Simulation summary

Compound, Case, Method, ¹⁴N nuclear quadrupole coupling constant [MHz], N↑ − N↓ in the atom's Voronoi cell [electrons]
aluminum nitride, "germanium–sulfur complex (Ge_Al–S_N), charge -1, spin 1/2, about Cs symmetry, nucleus: N with 4 Al at 1.81 to 2.03 Å, 2.57 Å from the atom with the most spin", r2SCAN on HSE06 geometries, -0.96, 0.024